| crystal | symmetry | case | theory | remark | result |
|---|---|---|---|---|---|
| slab model of the orthorhombic Pca21 HfO2 (011) surface (free-standing, 8 cation layers) | - | polar axis c, with 1 × (Cl⁻ added on the positive face and H⁺ added on the negative face) per 37 Å² cell | PBEsol on r2SCAN+rVV10 geometries | not checked against measurements | specific surface energy (mean of both faces, relative to the crystal and free HCl at 0 K) 1.07 J m-2; E_rel w.r.t. monoclinic P21/c bulk and HCl(g) at 0 K 370.9 meV per cation; E_rel of the parent crystal (reference: bulk monoclinic P21/c) 60.0 meV per cation |
| alpha-quartz silicon dioxide | P3_221, no. 154 | (Mg_Si + Sn_Si) complex, net spin 2 μB at charge +2 and 1 μB at charge +1, in a metastable form at charge +1 | r²SCAN | it has rearranged away from the named sites; the same atoms are lower as another defect; one charge would lose its carrier to a band | configuration coordinate displacement ΔQ for the +2/+1 transition 2.60 amu^½ Å; largest single-atom relaxation between charge states +2 and +1 0.20 Å |
| Br/Si(100), coverage 1.7 Br nm⁻², adsorbed on the clean p(2×2) buckled-dimer reconstruction | - | 1.18 nm² cell | rev-vdW-DF2//r2SCAN+rVV10 | r2SCAN+rVV10 missed its lab check on level shifts | change in vacuum level on surface modification, aligned to the potential in the slab interior 0.21 eV |
| bare Ru(0001) slab | - | reaction C6H13S* → C6H12 + SH* at a full inhibitor layer of hexanethiol (bound by HexSH → C6H13S* + ½ H2; 5.7 per nm²), 1.57 nm² cell | transition-state theory on optB88-vdW//r2SCAN+rVV10 | r2SCAN+rVV10 missed its lab check on layers' densities and losses; a lower path may exist; other bonds change too; the loss may only thin the layer; with estimated vibrations | log10 of the net rate per site in s⁻¹ at 150 °C, ignoring competing reactions -5.9; log10 of the net rate per site in s⁻¹ at 250 °C, ignoring competing reactions -2.0; log10 of the net rate per site in s⁻¹ at 350 °C, ignoring competing reactions 0.5; log10 of the net rate per site in s⁻¹ at 450 °C, ignoring competing reactions 2.3 |
| F on O's site in amorphous InGaZnO4 of low density (5.53 g/cm³) | - | mean over sites, Fermi level at the conduction band minimum, against ½F2 and ½O2 | HSE | a learned potential made the glass; not checked against measurements | formation energy in charge state +1 -0.87 eV |
| Mo(110) with one threefold-site O atom per two top-layer Mo atoms (2×1 periodicity) | - | surface Mo atom (bonded to O and 9 Mo, and to N and 2 F of the adsorbate; 0.9 Å below the adsorbate-free surface's top heavy atom) beside reacted NF3 (split into N (on Mo) and 3 × F (on Mo)), coverage 0.89 per nm² | r2SCAN+rVV10 | other products may be lower | d_Mo-O 1.99 Å; d_min(Mo–Mo) 2.65 Å; longest Mo-Mo bond distance 3.34 Å; Mo(surface)-N(adsorbate) bond distance 1.96 Å; shortest surface–adsorbate Mo–F distance 2.09 Å; longest Mo–F bond length to the adsorbate 2.20 Å |
| pristine α-Al2O3(0001) | - | surface Al atom (bonded to 3 O, and to C of the adsorbate; 0.3 Å above the adsorbate-free surface's top heavy atom) beside intact adsorbed Pt(MeCp)Me3, coverage 0.73 per nm² | PBEsol ΔSCF on r2SCAN+rVV10 geometries | its lab check passed, but had no case like this; its calibration, in a metal, may not carry over | Al 2p3/2 core-electron binding energy (CEBE) from the adsorbate-free substrate's vacuum level on a scale anchored to one measured line 78.05 eV |
| N vacancy near the SiO2/Si3N4 interface | - | 5.0 Å into the amorphous Si3N4 from interface 2, at a site bonded to 3 Si | HSE | one site in one model; this method missed its lab check | A_iso(29Si) of the atom with the highest spin population, q = 0 -587.9 MHz |